gaseous FeH(CO)4, name: tetracarbonylhydridoiron
functional: PBE0-D3(BJ)//ωB97X-D3(BJ)
remark: not checked against measurements
IP_vert: 8.39 eV
adiabatic ionization potential: 8.10 eV

single Co atom on freestanding 1H-WSe2 monolayer with an Se divacancy formed by removing the top and bottom Se atoms of one column, adsorption geometry, 79-atom sheet under periodic boundary conditions
functional: r2SCAN+rVV10
absolute HOMO level on the vacuum scale, atom side: -4.87 eV
LUMO level, with the atom-side vacuum level as zero: -4.01 eV

gas-phase insertion Co(tmeda)Cl2 + SiH2 → Co(SiH2Cl)(tmeda)Cl, tmeda: tetramethylethylenediamine
functional: PW6B95-D3(BJ)//ωB97X-D3(BJ)
remark: the same calculation in ωB97M-V missed its lab check on transition metals' reaction enthalpies
heat of reaction ΔH at 298 K: -194.3 kJ mol⁻¹

Si30C10O55H30 supercell representing OSG (SiCOH) with 1 terminal methyl per 3 Si, reaction Si-CH3 + NH3 → Si-NH2 + CH4 of one molecule with one Si-CH3 bond, one bond chosen as representative, 1.83 Å long, coordination 3 O + 1 C at the attacked Si and 3 H + 1 Si at the leaving C, angles to the bond at that C 108°, 112°, 113°
functional: PBE0-D3(BJ) on r2SCAN+rVV10 geometries
remark: not checked against measurements; the glass is a bond-switching model
ΔE(free molecule + empty glass → pre-reaction complex): -0.24 eV

ferroelectric LiO3Ta (R3c, No. 161), interstitial H (H_i)
functional: r2SCAN with HSE06 band edges
remark: a lower state may be missing
highest thermodynamically stable charge state: 1 e
lowest value of q among the stable charge states: -1 e

non-crystalline In-Ga oxide of metal composition In:Ga = 1:1, O atom (neighbours Ga at 1.89 Å (which has 4 O), Ga at 1.95 Å (4 O), Ga at 2.00 Å (5 O); 2.4 Å from the defect) at an O vacancy holding two H (charge +1; as H2; the missing O was bonded to 3 Ga; nearest metals Ga at 1.8 Å, Ga at 2.2 Å, Ga at 2.3 Å, Ga at 3.3 Å and In at 3.4 Å)
functional: DFT-r2SCAN
remark: not checked against measurements; a learned potential made the glass; it may ionize in a larger cell; this form is never the stable one in HSE06
A_iso(¹⁷O): -54.0 MHz
smallest-magnitude principal value of the ¹⁷O hyperfine tensor: -48.4 MHz
intermediate-magnitude ¹⁷O A-tensor principal component: -48.5 MHz
principal ¹⁷O HFCC (largest in magnitude): -65.1 MHz

the gas-phase reaction Si(nPr)(OMe)3 + H2O → Si(nPr)(OH)(OMe)2 + MeOH
functional: transition-state theory on CCSD(T)//PBE0-D3(BJ)
remark: not checked against measurements; the barrier from the reactants' complex may be much higher
common logarithm of the pseudo-unimolecular rate constant in s⁻¹ at 200 °C with the co-reactant at 100 Pa: -10.4
common logarithm of the pseudo-unimolecular rate constant in s⁻¹ at 300 °C with the co-reactant at 100 Pa: -8.3
common logarithm of the pseudo-unimolecular rate constant in s⁻¹ at 400 °C with the co-reactant at 100 Pa: -6.8

a free-standing (001) film of 12 cation layers cut from polar orthorhombic (Pca21) HfO2, polar axis c, bare, faces named by its polarization as cut
functional: LDA on r2SCAN+rVV10 geometries
remark: not checked against measurements
parent bulk phase energy with the monoclinic (P21/c) bulk set to zero: 48.6 meV per cation

gas-phase reaction MoF6 + SiH3NHSiH3 → Mo(N(SiH3)2)F5 + HF, second reactant: a molecular model of an imide bridge; surface modeled: silicon nitride
functional: PBE0-D3(BJ)//ωB97X-D3(BJ)
remark: not checked against measurements
ΔH‡(298 K) relative to separated reactants on the singlet surface: 77.6 kJ mol⁻¹

O vacancy close to the o-Hf0.5Zr0.5O2(100)/a-SiO2 heterointerface, 5.0 Å into the amorphous SiO2 from interface 1, total charge 0, reaction: Si-Si + a free H atom → Si• + H-Si, or a bridge of H
functional: r2SCAN + transition-state theory with a kT/h prefactor
remark: one path at one site in one model; may include a change elsewhere in the stack; not checked against measurements
decadic logarithm of the ZPVE-corrected rate constant of the reverse reaction in s⁻¹ at 125 °C: -3.9
decadic logarithm of the ZPVE-corrected rate constant of the reverse reaction in s⁻¹ at 400 °C: 3.2

Ge(100)-(2×1) with coadsorbed OH and H (one pair per dimer, all OH along one edge of the dimer row), band of the O-H stretch of hydrogen-bonded OH bonded to Ge (one mode per cell) at the reacting site after the step O-H* + Hf(NEtMe)4 → O-Hf(NEtMe)3* + HNEtMe, A_cell = 1.3 nm²
functional: r2SCAN+rVV10
remark: the product may have lower forms
bond length averaged over the stretching bonds: 0.989 Å
Cartesian IFC between the bonded atoms in the bond direction: 37.4 eV/Å²
hydrogen-to-nitrogen distance in the hydrogen bond: 1.92 Å

amorphous In-Ga-Zn-O (In:Ga:Zn = 4:1:1), In atom (neighbours O at 2.07, 2.09, 2.18 and 2.31 Å; H at 1.91 Å; nearest metal In at 3.33 Å; 1.91 Å from the defect) at interstitial H (charge -1; as H on metal; nearest metals In at 1.9 Å, In at 2.0 Å, Ga at 2.8 Å, In at 3.0 Å and In at 3.1 Å)
functional: HSE06 ΔSCF on r2SCAN geometries
remark: not checked against measurements; a learned potential made the glass; usually not the lowest form at this charge; without the cell's charged background, about 0.2 eV higher per unit of positive charge
ΔBE(In 3d) relative to the In mean in the defect-free film: -0.24 eV

Rh (Fm-3m), Pd on Rh's site
functional: DFT-r2SCAN
remark: the same calculation in PBEsol missed its lab check
V_rel: 1.1 Å^3
strain derivative of the formation energy under tensile biaxial strain in the (111) plane: -29 meV/%
dE_f/dε (uniaxial stress ∥ [100], tensile ε > 0): -8 meV/%

Al(CH3)Cl adsorbed on the Al-terminated Al3Ta(110) surface
functional: rev-vdW-DF2
adsorbate net charge from Bader charge analysis: -0.32 e
adsorbate-induced work function change, one adsorbate per 1.4 nm²: 0.10 eV
wavenumber of the stiffest harmonic adsorbate mode: 3004 cm-1

dissociation of adsorbed CH3CCCCH3 into adsorbed CH3CCCCH2 and H on the Co/Si-terminated CoSi2(110) surface
functional: RPBE//rev-vdW-DF2
remark: not checked against measurements
ΔE_rxn (species adsorbed separately): 0.29 eV

bridged organosilica glass (SiCOH) with 25% CH2 and 75% O bridges (simulated as Si32C16O48H32), one Cl2 molecule
functional: r2SCAN+rVV10
remark: not checked against measurements; the glass is a bond-switching model; for the intact gas, which may also react with the glass
solution energy E_sol at the lowest-energy site (gas-phase reference, negative = bound, median over 5 simulation cells): -0.55 eV
E_sol + ΔZPE (lowest-energy site, free-gas reference, negative if bound, median of 5 cells): -0.52 eV

free-standing (-111) slab of monoclinic (P21/c) Hf0.5Zr0.5O2 with 5 cation layers, Hf/Zr alternating plane by plane, εxx = εyy = +3%, unpassivated
functional: r2SCAN+rVV10
remark: not checked against measurements
average nearest-neighbour bond length in cation plane 1 counted inwards from the surface (mean of upper and lower faces): 2.131 Å
average nearest-neighbour bond length in cation plane 2 counted inwards from the surface (mean of upper and lower faces): 2.149 Å
average nearest-neighbour bond length in cation plane 3 counted inwards from the surface (mean of upper and lower faces): 2.148 Å

Si, F–Ga complex (F_i–Ga_Si), energetically preferred configuration in each charge state
functional: DFT-r2SCAN
relaxation volume in charge state 0: 16.3 Å^3
lowest (most negative or least positive) strain derivative of the formation energy among defect orientations, (001) biaxial tension, q = 0: -129 meV/%
maximum dE_f/dε over defect orientations for biaxial tensile strain in the (001) plane, charge state 0: -121 meV/%
lowest slope of formation energy vs. tensile strain among defect orientations, uniaxial stress along [110], charge 0: -103 meV/%
rate of change of the formation energy with uniaxial-stress tensile strain along [110], q = 0, highest value over orientations: -18 meV/%

hexagonal Si2Ta
functional: RPBE + Boltzmann transport
remark: the same calculation in r2SCAN missed its lab check
electron mean free path in the a direction at 295 K, as the ρλ product over the electron-phonon resistivity: 4.62 nm
EMFP at 295 K, ∥ c (ρλ product / phonon-limited resistivity): 8.47 nm
current-weighted electron mean free path along the a axis at 295 K: 5.49 nm
electron mean free path along [001], weighted by contribution to the current, at 295 K: 11.6 nm

reaction [Al(H2O)6]³⁺ + Br⁻ ⇌ [AlBr(H2O)5]²⁺ + H2O in aqueous solution
functional: ωB97M-V/SMD//B3LYP-D4 with 12 explicit outer waters plus a DLPNO-CCSD(T) correction found without them
remark: the same calculation in ωB97M-V/SMD missed its lab check; the method's mean absolute error on like measurements is 2.3 log units
log10 of the complex formation constant at 25 °C: -6.2

fluorinated alpha-Al2O3(0001), 15.3 F/nm², ligand transfer F* + AlCl(CH3)2 → CH3* + AlFCl(CH3), which hands CH3 to a top Al atom (originally bonded to 3 O and 3 F), A = 1.37 nm² per surface cell
functional: rev-vdW-DF2//r2SCAN+rVV10
remark: r2SCAN+rVV10 missed its lab check on barriers; a surface atom is also pulled from its site; the product has a lower form
overall barrier including desorption (largest rise from any state to a later one): 2.27 eV

free-standing phosphorene monolayer with Si at one P site
functional: dielectric-dependent range-separated hybrid r2SCAN
remark: depends on the cell's size; a charge is only barely stable; such values missed their lab check
E(+/0) - E_VBM: 0.04 eV
E_CBM - E(+/0): 2.11 eV
charge-state transition energy E(+1/0) on the absolute vacuum scale: -5.71 eV

polar orthorhombic (Pca21) Hf0.5Zr0.5O2 with Ce on 6.25% of the cation sites, -2% biaxial strain relative to the polar phase's (111) plane, lowest-energy orientation for this phase, one Hf15Zr15Ce2O64 SQS cell
functional: HSE06 on r2SCAN+rVV10 geometries
remark: not checked against measurements
energy relative to the polar o-phase (Pca2_1) film: -0.3 meV per formula unit

clean Si(001)-2×1, strained by +1.5% in its plane, neutral C atom on Si's site, lateral cell size 2.44 nm²
functional: r2SCAN+rVV10
mean length of the C atom's bonds to the host (in the sixth atomic layer): 2.02 Å
mean length of the C atom's bonds to the host (in the ninth atomic layer): 2.03 Å